Calculated properties

* HfZr2Cu [P4/mmm, #123]: GGA-PBEsol V/N 19.3 A^3/atom
* K2Li2SnTe4 [Fmm2]: GGA-PBEsol V/N 30.7 A^3/atom